Computed values

crystal; space group; theory; result
Zr₂CoP; P2₁/m; r2SCAN; ρλ along the worst axis 29.1 ×10⁻¹⁶ Ω m²
PtTi3S8; R-3m; HSE06; computed VBM–CBM gap 0.79 eV
GeSeS; Pmm2; r²SCAN+rVV10; "K/μ 2.19; compressional wave velocity 3.42 km s⁻¹; shear wave velocity 1.82 km s⁻¹; Debye-averaged speed of sound 2.04 km s⁻¹; θ_Debye 209 K; κ_min 0.47 W m-1 K-1"
Sc4Ir2Al; R-3m; r2SCAN; ρλ along the worst axis 19.8 ×10⁻¹⁶ Ω m²
PrMoO₄Br; P1̄; r2SCAN; "electron effective mass at 20° from the normal to the ab plane 1.1 m0; electron effective mass m* along a direction tilted 10° from the reciprocal axis b* 1.6 m0; conduction-band effective mass at 11° from the a axis 1.8 m0"
LuNiAl₂; Cmcm; r2SCAN; "energy width ΔE of the hyperbolic window 0.00 eV; mean imaginary part of the interband dielectric function from 800 to 2500 nm 28"
Cr₂GeN; Cmcm; r2SCAN; "occupation n_2p per N atom 4.2; band center ε_2p − E_F of occupied N states -5.65 eV"
Zr₃Rh₂IrZn₃; P6̄2m; r2SCAN; "real relative permittivity (n² − k²) at 633 nm 3.5; dielectric loss factor ε″ at 633 nm wavelength 16"
Cu₁₅Al₄Ge; P4/mmm; r2SCAN; computed VBM–CBM gap 0.00 eV
Sr₄ZnGa₃; Pmm2; r2SCAN; "stiffness coefficient c44 19.8 GPa; stiffness coefficient c55 11.6 GPa; stiffness coefficient c66 22.2 GPa"
La₂MgZn₃In₄; P4̄m2; r2SCAN; "energy width ΔE of the hyperbolic window 0.00 eV; mean imaginary part of the interband dielectric function from 800 to 2500 nm 33"
K2CuBr5; I4mm; r²SCAN+rVV10; "occupation n_3p per K atom 6.0; mean energy of the filled potassium 3p states measured from the valence band edge -12.76 eV; occupation n_3d per Cu atom 9.4; mean energy of the filled copper 3d states measured from the valence band edge -2.58 eV; occupation n_4p per Br atom 5.5; mean energy of the filled bromine 4p states measured from the valence band edge -2.05 eV"